formula, symmetry, case, method, remark, result
molybdenum, Im-3m, "ordered alloy with La substituting for 1 of 16 Mo atoms, neutral Mo15La supercell, space group Pm-3m", GGA-PBEsol, -, average lattice parameter a referred to the host unit cell 3.162 Å
titanium(III) nitride, Fm-3m, "ordered alloy with Mo substituting for 1 of 8 Ti atoms, neutral Ti7MoN8 cell of symmetry Fm-3m", r²SCAN, -, average lattice parameter a referred to the host unit cell 4.241 Å
elemental ruthenium, P63/mmc, "ordered alloy with As substituting for 1 of 16 Ru atoms, Ru15As (P-6m2), uncharged cell", RPBE, -, average lattice parameter a referred to the host unit cell 2.741 Å; average lattice parameter c referred to the host unit cell 4.320 Å
elemental silicon, Fd-3m, "ordered alloy with S substituting for 1 of 16 Si atoms, Si15S (R3m), uncharged cell", GGA-PBEsol, "a metastable form, as the cell has a lower one with no load", average lattice parameter a referred to the host unit cell 5.422 Å; average lattice angle α of the host cell 89.36 deg; average angle β of the host's unit cell 89.36 deg; mean interaxial angle γ of the host cell 89.36 deg
indium monophosphide, F-43m, "ordered alloy with B substituting for 1 of 8 In atoms, In7BP8 (F-43m), uncharged cell", r²SCAN, -, average lattice parameter a referred to the host unit cell 5.747 Å
aluminium nitride, P63mc, "ordered alloy with O substituting for 1 of 8 N atoms, wurtzite-derived Al8N7O supercell, neutral, symmetry lowered to Cm", GGA-PBEsol, may be of another magnetic state, average lattice parameter a referred to the host unit cell 3.117 Å; average lattice parameter c referred to the host unit cell 5.060 Å
wolfram, Im-3m, "ordered alloy with Zr substituting for 1 of 16 W atoms, neutral W15Zr supercell, space group Pm-3m", r²SCAN, -, average lattice parameter a referred to the host unit cell 3.183 Å